[DFT-r2SCAN] Zn₈Sc₃Ti₁₀Ta₃O₄₀(201) surface (Pm): surface energy per unit area = 0.91 J/m^2
[DFT-r2SCAN] Al₂W₃N₆(001) surface (Cm) (remark: may be polar): surface energy per unit area = 2.01 J/m^2
[DFT-r2SCAN] PdPtCu(0001) surface (P3m1): surface energy per unit area = 1.26 J/m^2
[r2SCAN+rVV10] Ba₉Hg₂Te₉(001) surface (I4/mmm): surface energy per unit area = 0.25 J/m^2
[DFT-r2SCAN] In₂TiO₅(100) surface (Pnma): surface energy per unit area = 1.01 J/m^2
[DFT-r2SCAN] Mn2C (P-31m), (10-11) surface: surface energy per unit area = 1.95 J/m^2
[DFT-r2SCAN] Ti₃VReCoO(101) surface (I4₁md): surface energy per unit area = 2.48 J/m^2
[r2SCAN+rVV10] Ga₄As₂S₃(010) surface (Cmc2₁): surface energy per unit area = 0.58 J/m^2
[DFT-r2SCAN] ZrTi₂N₃(103) surface (Immm): surface energy per unit area = 1.48 J/m^2
[DFT-r2SCAN] Ca₉Ge₂S₈(201̄) surface (P2): surface energy per unit area = 0.42 J/m^2
[r2SCAN+rVV10] Hf₃Te₂(001) surface (P4/mnc): surface energy per unit area = 0.17 J/m^2
[DFT-r2SCAN] TlAgCd₂Se₄(001) surface (I4̄2m): surface energy per unit area = 0.42 J/m^2
[DFT-r2SCAN] CaAl₂ThO₆(001) surface (Pmc2₁): surface energy per unit area = 1.59 J/m^2
[DFT-r2SCAN] Zr₂ZnC(101̄0) surface (P6₃/mmc): surface energy per unit area = 1.36 J/m^2
[DFT-r2SCAN] La₂Cr₂Co₁₂Si₃(011̄2) surface (R3̄m): surface energy per unit area = 1.46 J/m^2
[DFT-r2SCAN] Rh₂HfIn(100) surface (I4/mmm): surface energy per unit area = 1.89 J/m^2
[DFT-r2SCAN] MgCdS2 (R32), (10-10) surface: surface energy per unit area = 0.36 J/m^2
[r2SCAN+rVV10] BaCa₃Te₂Se₂(111) surface (P4/nmm): surface energy per unit area = 0.46 J/m^2
[DFT-r2SCAN] LiTi₁₇Ta₃C₁₄O₁₀(0001) surface (P3̄m1): surface energy per unit area = 0.21 J/m^2
[DFT-r2SCAN] PbO(010) surface (C2/c): surface energy per unit area = 0.20 J/m^2
[DFT-PBEsol] CaRh₂Zn₃(213̄1) surface (P6/mmm): surface energy per unit area = 1.45 J/m^2
[DFT-r2SCAN] AgHF₂(001) surface (I4/mcm) (remark: may be polar): surface energy per unit area = 1.03 J/m^2
[DFT-r2SCAN] TiNiZn₂(211) surface (Fm3̄m), spin-paired calculation: surface energy per unit area = 1.63 J/m^2
[DFT-r2SCAN] NaAlS₂(101̄4) surface (R3̄m): surface energy per unit area = 0.33 J/m^2
[DFT-r2SCAN] NbZnGaAl(001) surface (I4̄m2): surface energy per unit area = 1.70 J/m^2
[DFT-r2SCAN] Pd₃B(001) surface (P2₁/c): surface energy per unit area = 1.37 J/m^2
[DFT-r2SCAN] LuHf₂Os₆(112̄9) surface (R3̄m): surface energy per unit area = 2.73 J/m^2
[DFT-r2SCAN] Co6GeSi (P4/mmm), (113) surface: surface energy per unit area = 2.06 J/m^2
[DFT-r2SCAN] YZrRe₃Os(011̄5) surface (R3m): surface energy per unit area = 2.63 J/m^2
[DFT-r2SCAN] Ba₂Fe₂O₅(101) surface (P4/mmm): surface energy per unit area = 0.78 J/m^2
[DFT-r2SCAN] UTe₁₅O₄₈(022̄1) surface (R3̄): surface energy per unit area = 1.35 J/m^2
[r2SCAN+rVV10] Be3Hg2Si5As10 (I-4), (110) surface (remark: may be polar): surface energy per unit area = 1.09 J/m^2